First-principles data

Calculations on Fe2IrPt [P4/mmm] with r2SCAN yield a nearest neighbours (Fe–Ir) of 2.60 Å and a nearest neighbours (Fe–Pt) of 2.68 Å.
With r2SCAN, we obtain for Ac3Ga5SnO14 [#150] an electrons per atom (filled shells, Ga 4s) of 0.5, a band centre from the valence band top (filled shells, Ga 4s) of -4.97 eV, an electrons per atom (filled shells, Ga 4p) of 0.8, a band centre from the valence band top (filled shells, Ga 4p) of -2.79 eV, an electrons per atom (filled shells, Ac 6d) of 1.0 and a band centre from the valence band top (filled shells, Ac 6d) of -2.12 eV.
With r2SCAN, we obtain for SrMg9Pd2 [#141] a permittivity at 633 nm (ε1) of -15 and a permittivity at 633 nm (ε2) of 10.
With r2SCAN, we obtain for Mg3IrSn3 [P63/mmc] a mean Bader basin volume (Mg) of 6.6 Å³, a mean Bader basin volume (Ir) of 39.3 Å³ and a mean Bader basin volume (Sn) of 30.1 Å³.
With r2SCAN+rVV10, we obtain for CaSb4Te7 [#164] a shear modulus of 20.3 GPa, a Young's modulus of 50.4 GPa, a Poisson ratio of 0.24, a density of 5.98 g/cm³, a hydrostatic bulk modulus of 30.3 GPa and a universal anisotropy index of 1.5.
With r2SCAN+rVV10, we obtain for Sr3SnAt2 [#71] a nearest neighbours (Sr–Sn) of 3.23 Å and a nearest neighbours (Sr–At) of 3.42 Å.
Calculations on BaAgInBi2 [#119] with r2SCAN+rVV10 (remark: elastically unstable) yield a density of 8.25 g/cm³.
Calculations on ScCu3Al2 [#194] with r2SCAN yield a bulk modulus of 118 GPa.
Calculations on BaMnMoO6 [#149] with r2SCAN+U yield a field gradient Vzz (O) of 4.09 ×10²¹ V/m², a field gradient's asymmetry (O) of 0.64, a quadrupole coupling size (O) of 2.53 MHz and a highest NQR line (O) of 0.712 MHz.
With HSE06, we obtain for KPuO2(AsO4) [#2] a theoretical least direct gap of 3.45 eV.
Calculations on C2HN3PbS [#61] with r2SCAN+rVV10 yield an electrons per atom (filled shells, Pb 6s) of 1.9, a band centre from the valence band top (filled shells, Pb 6s) of -6.67 eV, an electrons per atom (filled shells, Pb 6p) of 1.2, a band centre from the valence band top (filled shells, Pb 6p) of -3.63 eV, an electrons per atom (filled shells, C 2p) of 2.3 and a band centre from the valence band top (filled shells, C 2p) of -6.08 eV.
Calculations on Y3AgSnS7 [#173] with r2SCAN yield a nearest neighbours (Sn–S) of 2.39 Å, a nearest neighbours (Ag–S) of 2.52 Å and a nearest neighbours (Y–S) of 2.72 Å.
Calculations on Pb2CoNpO8 [#65] with r2SCAN yield a hole mass (along c) of 8.6 m_e, a hole mass (along a) of 26 m_e and a hole mass (along b) of 27 m_e.
Calculations on CaCu4Sn2 [I4/mcm] with r2SCAN yield a plasma frequency of 4.91 eV, a rms Fermi velocity of 8.01 ×10⁵ m/s, a resistivity times mean free path of 17.3 ×10⁻¹⁶ Ω m², a lowest plasma frequency of 4.77 eV, a highest plasma frequency of 5.17 eV and a resistivity times mean free path along best axis of 16.0 ×10⁻¹⁶ Ω m².
Calculations on Am3CmZr4O14 [R-3m] with r2SCAN yield a nearest neighbours (Zr–O) of 2.09 Å, a nearest neighbours (Am–O) of 2.31 Å and a nearest neighbours (Cm–O) of 2.32 Å.
Calculations on ordered Ac2Se0.5S2.5 [#71] with r2SCAN+rVV10 yield an energy above hull of 112 meV/atom, a cohesive energy of 5.76 eV/atom, a density of 5.99 g/cm³ and a formation energy with spin-orbit coupling of -2.416 eV/atom.
Calculations on ordered In0.5Ga0.5Bi [#12] with HSE06 yield a theoretical band gap of 0.00 eV.
With r2SCAN+rVV10, we obtain for BaBi5 [#71] a width of hyperbolic range of 0.00 eV and a mean interband ε2 from 800 to 2500 nm of 48.
Calculations on WTe3 [#14] with r2SCAN+rVV10 yield a mean Bader charge (W) of 0.68 e and a mean Bader charge (Te) of -0.23 e.
With r2SCAN+rVV10, we obtain for CsHoZnTe3 [#63] an elastic constant (C11) of 56.8 GPa, an elastic constant (C12) of 13.7 GPa, an elastic constant (C13) of 9.0 GPa, an elastic constant (C22) of 28.8 GPa, an elastic constant (C23) of 10.9 GPa and an elastic constant (C33) of 70.5 GPa.
With r2SCAN+rVV10, we obtain for BaAuP [#63] a field gradient Vzz (Ba) of -13.4 ×10²¹ V/m², a field gradient's asymmetry (Ba) of 0.64, a quadrupole coupling size (Ba) of 76.7 MHz, a highest NQR line (Ba) of 40.9 MHz, a field gradient Vzz (P) of -5.33 ×10²¹ V/m² and a field gradient's asymmetry (P) of 0.11.
With r2SCAN+rVV10, we obtain for FrIn3Br8 [#164] a mean Bader charge (Fr) of 0.88 e, a mean Bader charge (In) of 1.24 e and a mean Bader charge (Br) of -0.58 e.
Calculations on SbTe3 [#47] with r2SCAN+rVV10 (remark: elastically unstable) yield a density of 6.68 g/cm³.
With r2SCAN, we obtain for Cm2GeMoO8 [I-4] a nearest neighbours (Ge–O) of 1.78 Å, a nearest neighbours (Mo–O) of 1.78 Å and a nearest neighbours (Cm–O) of 2.42 Å.